DFT results

Formula  Symmetry  Theory  Electron mean free path at 300 K [nm]
monoclinic HfN6Ti5  C2/m, No. 12  phonons alone in r2SCAN, at 300 K  3.4
monoclinic ordered Ba0.5Ca0.5N2  C2/m, No. 12  phonons alone in PBEsol, at 300 K  5.5
orthorhombic As2CsCuPt9Si  Amm2, No. 38  phonons alone in PBEsol, at 300 K  6.5
hexagonal PtTe  P63mc, No. 186  phonons alone in PBEsol, at 300 K  6.2